r2SCAN run on Pt2AuGa (space group P4/mmm) finished: density of states at the Fermi level with spin-orbit coupling = 0.24 per eV per atom
r2SCAN run on Ba2Pt6InGe (space group C2/m) finished: real part of the dielectric constant at a wavelength of 633 nm = 3.1, ε_2 at 633 nm = 20
r2SCAN+rVV10 run on cubic Zr6PdCl15 (space group Im-3m) finished: mean Bader charge on palladium atoms = -2.24 e, mean Bader charge on zirconium atoms = 2.09 e, mean Bader charge on chlorine atoms = -0.69 e
r2SCAN run on monoclinic HfSrSiO5 (space group C2/c) finished: energy above the ground-state hull = 8 meV per atom, cohesive energy (E_coh) = 6.84 eV atom⁻¹, theoretical density = 5.81 g/cm^3, ΔE_f with SOC = -3.460 eV atom⁻¹